With DFT (r2SCAN), we obtain for NiCu4Au3 (space group No. 139) (remark: metallic, and in good metals electrons carry most of the heat) a K/μ of 3.34, a P-wave velocity V_P of 4.11 km/s, a v_t of 1.90 km/s, an average sound velocity of 2.14 km/s, a Debye temperature of 267 K and a κ_ph,min of 0.77 W m⁻¹ K⁻¹.

With DFT (r2SCAN), we obtain for Na6VF12 (space group No. 2) an avg. Bader charge (Na) of 0.90 e, an avg. Bader charge (V) of 2.63 e and an avg. Bader charge (F) of -0.67 e.

With DFT (r2SCAN), we obtain for Sc3NiC4 (space group No. 71) a Sc 3d electron count per atom (filled states) of 1.8, a centroid of the occupied Sc 3d PDOS (E_F = 0) of -3.06 eV, a Ni 3d electron count per atom (filled states) of 8.6, a centroid of the occupied Ni 3d PDOS (E_F = 0) of -2.75 eV, a C 2p electron count per atom (filled states) of 3.4 and a centroid of the occupied C 2p PDOS (E_F = 0) of -4.47 eV.

With DFT (r2SCAN), we obtain for FeNi9Sn2 (space group No. 123) a Fe 3d partial density of states at the Fermi level per eV per Fe atom of 0.11, a Ni 3d partial density of states at the Fermi level per eV per Ni atom of 0.48, a Sn 5s partial density of states at the Fermi level per eV per Sn atom of 0.033 and a Sn 5p partial density of states at the Fermi level per eV per Sn atom of 0.15.

Calculations on SmGa2 (space group No. 191) with DFT (r2SCAN) yield an elastic constant C11 of 191 GPa, an elastic constant C12 of 52.2 GPa, an elastic constant C13 of 33.8 GPa, an elastic constant C33 of 123 GPa and an elastic constant C44 of 61.4 GPa.

Calculations on Cs2Pr2PaSe6 (space group No. 12) with r2SCAN+rVV10 shifted to the HSE06 gap yield a n_∞ of 2.17, a high-frequency dielectric constant of 4.69, a n(589 nm) of 2.40, a long-wavelength birefringence of 0.157, a birefringence at 589 nm of 0.365 and a lowest photon energy with direct absorption coefficient α_dir ≥ 1 μm⁻¹ of 2.08 eV.

With DFT (r2SCAN), we obtain for La2Au3Zn6 (space group P-62m) a Re(ε) at 633 nm of -12 and an optical dielectric constant (imaginary part, 633 nm) of 19.

With r2SCAN+U, we obtain for NdCu3Ru4O12 (space group Im-3) a Nd 5d electron count per atom (filled states) of 1.2, a centroid of the occupied Nd 5d PDOS (E_F = 0) of -4.97 eV, a Cu 3d electron count per atom (filled states) of 9.3, a centroid of the occupied Cu 3d PDOS (E_F = 0) of -4.06 eV, a Ru 4d electron count per atom (filled states) of 6.0 and a centroid of the occupied Ru 4d PDOS (E_F = 0) of -3.65 eV.

Calculations on Mn3TiP6Te2O24 (space group No. 146) with r2SCAN+U yield an effective DOS N_v (T = 300 K) of 1.1e+21 cm⁻³, an energy offset ΔE to the next same-spin valence band of 0.00 eV and an energy offset to the valence-band maximum of the other spin channel of 0.05 eV.

Calculations on TlUSbO6 (space group No. 74) with DFT (r2SCAN) yield a VB1–VB2 splitting of 0.03 eV.

With DFT (r2SCAN), we obtain for LaYZnIn (space group No. 216) a Zn 3d electron count per atom (filled states) of 10, a centroid of the occupied Zn 3d PDOS (E_F = 0) of -7.16 eV, an In 5s electron count per atom (filled states) of 1.2, a centroid of the occupied In 5s PDOS (E_F = 0) of -5.50 eV, an In 5p electron count per atom (filled states) of 2.5 and a centroid of the occupied In 5p PDOS (E_F = 0) of -1.52 eV.

With DFT (r2SCAN), we obtain for Rh5Zn4Ga (space group No. 123) a Rh 4d electron count per atom (filled states) of 8.6, a centroid of the occupied Rh 4d PDOS (E_F = 0) of -2.09 eV, a Zn 3d electron count per atom (filled states) of 10, a centroid of the occupied Zn 3d PDOS (E_F = 0) of -6.74 eV, a Ga 4s electron count per atom (filled states) of 1.0 and a centroid of the occupied Ga 4s PDOS (E_F = 0) of -7.47 eV.

Calculations on Ca5CoO6 (space group C2/m) with r2SCAN+U shifted to the HSE06 gap yield a lowest photon energy with direct absorption coefficient α_dir ≥ 1 μm⁻¹ of 4.64 eV, a theoretical blueshift of the absorption onset from the bandgap of 0.38 eV, a lowest photon energy with direct absorption coefficient α_dir ≥ 10 μm⁻¹ of 5.96 eV, a linear absorption coefficient (direct transitions, 589 nm) of 0.00 per μm and a limiting efficiency of a 0.5-micrometre-thick solar cell based on the direct absorption spectrum of 0.0 %.

With hybrid DFT (HSE06), we obtain for Rb5Se3 (space group I4/m) a theoretical VBM–CBM gap of 1.71 eV.

Calculations on C12H6HgI2N2O2 (space group No. 9) with r2SCAN+rVV10 yield an average Bader volume of Hg of 25.1 Å3, an average Bader volume of C of 9.5 Å3, an average Bader volume of O of 18.0 Å3, an average Bader volume of N of 14.0 Å3, an average Bader volume of H of 6.2 Å3 and an average Bader volume of I of 49.1 Å3.

Calculations on C12H20Cl2N2O2Pd (space group No. 4) with r2SCAN + spin-orbit coupling yield a SOC-induced valence-band spin splitting of 10 meV, a valence-band spin-splitting coefficient α of 0.10 eV Å and a spin-splitting energy ΔE (CB) of 3 meV.

Calculations on ScNiPtZn (space group No. 216) with DFT (r2SCAN) yield a Sc 3d electron count per atom (filled states) of 2.0, a centroid of the occupied Sc 3d PDOS (E_F = 0) of -2.85 eV, a Ni 3d electron count per atom (filled states) of 9.0, a centroid of the occupied Ni 3d PDOS (E_F = 0) of -1.70 eV, a Pt 5d electron count per atom (filled states) of 9.1 and a centroid of the occupied Pt 5d PDOS (E_F = 0) of -3.87 eV.

Calculations on LaNi2Si3 (space group No. 139) with DFT (r2SCAN) yield a theoretical VBM–CBM gap of 0.00 eV.

With DFT (r2SCAN), we obtain for Ce4O4S3 (space group Pbam) a magnetic polarization J of 0.027 T and a spin polarization at E_F of 37 %.

With hybrid DFT (HSE06), we obtain for RbNbCl6 (space group No. 148) a theoretical VBM–CBM gap of 3.32 eV.

With DFT (r2SCAN), we obtain for YRh6In5 (space group Cmmm) a 400–700 nm absorption cross section per volume of a sphere in water in the small-particle limit of 16 μm²/μm³ and a 700–1350 nm absorption cross section per volume of a sphere in water in the small-particle limit of 6.0 μm²/μm³.

Calculations on Tl2Hg2PtBr8 (space group No. 12) with r2SCAN+rVV10 yield a cell volume per atom of 30.1 Å^3/atom.

With DFT (r2SCAN), we obtain for RaPtPoO6 (space group P312) a Pt 5d electron count per atom (filled states) of 7.5, a Pt 5d-band center vs. VBM (occupied states) of -3.76 eV, a Po 6p electron count per atom (filled states) of 1.4, a Po 6p-band center vs. VBM (occupied states) of -5.14 eV, an O 2p electron count per atom (filled states) of 5.0 and an O 2p-band center vs. VBM (occupied states) of -2.94 eV.

Calculations on CaZnF4 (space group I41/a) with GW (G0W0 from r2SCAN) yield a theoretical VBM–CBM gap of 9.90 eV.